K$_3$Ag$_2$AuAs$_2$ (space group C2/m) by DFT-r2SCAN → computed energy band gap 1.17 eV
Sb$_7$O$_5$F$_{11}$ (space group C2), under an applied pressure of 7.5 GPa by CAM-B3LYP → computed energy band gap 7.87 eV
Pd$_2$Pb (space group P6$_3$/mmc), (0001) biaxial strain, ε = -1% by DFT-r2SCAN → computed energy band gap 0.00 eV
C$_2$H$_{12}$N$_{12}$O$_4$ (space group C2/c), under an applied pressure of 4 GPa by HSE06+D3 → computed energy band gap 3.20 eV
ZrSeTe (space group I212121) by DFT-PBEsol → computed energy band gap 0.80 eV
C2H12Ga2N2 (space group P21/c), +2.25% shear strain between [001] and [010] by DFT (LDA) → computed energy band gap 4.44 eV
Cs$_2$TeCl$_4$Br$_2$ (space group I4/mmm) by SCAN → computed energy band gap 2.35 eV
NbWRuNi$_5$ (space group Pmm2), (001) biaxial strain, ε = -1% by DFT-PBEsol → computed energy band gap 0.00 eV
BiSbO$_4$ (space group I4$_1$/amd) by DSH → computed energy band gap 4.25 eV
Ru$_6$Ga$_5$P (space group Immm) by DFT-HSE06 → computed energy band gap 0.00 eV
MgGe2 (space group R-3m) by DFT-HSE06 → computed energy band gap 0.00 eV
Fe$_5$SbAs$_3$ (space group Imm2), sheared by +2.25% between the [001] and [100] axes by DFT-PBEsol → computed energy band gap 0.00 eV
MnCr$_2$Co$_3$ (space group C2/m), lattice parameters set to MnPt$_2$Co$_3$ values by DFT-HSE06 → computed energy band gap 0.00 eV
VMo$_5$N$_3$ (space group P3m1) by DFT (LDA) → computed energy band gap 0.00 eV
RaN2 (space group C2/c), +1.5% biaxial strain in the (010) plane by TASK → computed energy band gap 0.00 eV
YSc$_2$InN$_4$ (space group P2/m) by B3LYP → computed energy band gap 2.32 eV
Ti$_2$S$_3$ (space group R-3), under uniaxial strain of +1.5% in the [11-20] direction by DFT-r2SCAN → computed energy band gap 0.00 eV
AgInSe$_2$ (space group Fdd2) by DFT-HSE06 → computed energy band gap 0.94 eV; vs measured: AgInSe2 (chalcopyrite, I-42d): band gap 1.2 eV (direct)
Zr$_3$ReAl$_3$Si$_2$ (space group P-62m), under uniaxial strain of +2% in the [0001] direction by DFT-HSE06 → computed energy band gap 0.00 eV
PbGe$_2$Si$_5$ (space group Pmm2), uniaxial [001] strain of +2.4%, laterally clamped by DFT-HSE06 → computed energy band gap 0.35 eV
Ga4Al4P5As3 (space group Pmm2), at 4 GPa by DFT-HSE06 → computed energy band gap 2.02 eV
NiV$_2$Se$_6$ (space group C2/m) by r²SCAN+rVV10 → computed energy band gap 0.00 eV
Rh$_4$CuAl$_3$ (space group R-3m), under uniaxial strain of +1% in the [1-100] direction by DFT-r2SCAN → computed energy band gap 0.00 eV
Pt$_4$Cu$_5$Al$_3$ (space group P3m1) by DFT-HSE06 → computed energy band gap 0.00 eV